DFT results

compound; symmetry; theory; result; experimental value
Pt; R-3m, #166; PBEsol; "density of states within about 0.2 eV of the Fermi level 1.843 states/eV per atom; mean Fermi velocity 3.486 10⁵ m/s; shear modulus (Hill average) 59.40 GPa; Young's modulus (Hill average) 166.6 GPa; elastic constant C11 416.4 GPa; elastic constant C12 236.4 GPa"; "Pt (Fm-3m): Young's modulus 170 GPa (polycrystal, wire); Pt (phase not stated): shear modulus 61 GPa (78 K, wire, torsional oscillation)"
Hf; Fm-3m; r2SCAN; "density of states within about 0.2 eV of the Fermi level 1.345 states/eV per atom; mean Fermi velocity 4.597 10⁵ m/s; energy relative to the R-3m structure 48.28 meV/atom"; -